Formula	System	Method	Remark	Harmonic normal-mode frequency [1/cm]
α-cristobalite SiO2(101) with 4.9 single silanols per nm²	band of the skeletal bend at CH bonded to two C and Ru (mixed with the Ru-C stretch of C bonded to O and Ru; skeletal bend at Ru bonded to six C and O; the lower in wavenumber of 2 such; one mode per cell) at the reacting site after the step Ru(chd)(CO)3 → Ru(chd)(CO)2* + CO (chd = 1,3-cyclohexadiene), 1.6 nm² cell	DFT-PBEsol	such values missed their lab check in r2SCAN+rVV10; the product may have lower forms	535